compound & system & functional & shortest Ni-Ru distance [Å] & shortest Ni-Al distance [Å] & Bader charge of the Ni solute [e] & expansion normal to the boundary, relative to the clean one [Å] \\
\hline
Ni-decorated Σ9 [1$\bar{1}$0] (221) symmetrical tilt GB in CsCl-type RuAl (Ni on Al sites) & 1.25 solute atoms per nm² & DFT-r2SCAN & 2.34 & 2.68 & -0.35 & -0.02 \\